DFT results

monoclinic InMgCsAs2 in C2/m, (010) surface plane, 8.8 Å film
functional: vdW-DF-cx
calculated E_g: 0.59 eV

orthorhombic Rh4Ir5 in Immm
functional: SevenNet-l3i5 (machine-learned potential)
ΔE_f: -0.01 eV/atom

monoclinic Al2Ga5InP8 in Pm, neutral H in an interstitial position, 32-atom cell, from the pure elements
functional: DFT-r2SCAN
E_form: 2.30 eV

Ta2Se in P4/nmm, As substituting for Ta (14-fold site), 1 in 16
functional: r2SCAN+D3(BJ)
cell length a: 3.345 angstrom
c: 10.04 angstrom
average distance from the dopant site to its 14 nearest neighbors: 3.016 angstrom
volumetric strain based on volume per atom: 0.204 %

Ga3Al3N4As2 in P3m1, neutral N vacancy (site 4 of 4), 36-atom cell, from the pure elements
functional: r2SCAN+SOC
E_form: 3.06 eV

rhombohedral Al7P2As3Sb2 in R3m, Si atom occupying a P lattice site (site 2 of 2), 1 in 8
functional: DFT (LDA)
remark: doubtful
net spin magnetic moment per cell: 0.000 Bohr magnetons
highest spin magnetic moment among all atomic sites: 0.000 Bohr magnetons

Ru2FeAl in R-3m, Mn substituting for Ru, 1 in 16
functional: DFT-PBEsol
ΔE_sub: 0.41 eV

trigonal TiSi3O8 in P3m1
functional: DFT-PBEsol
ΔE_f: -2.89 eV/atom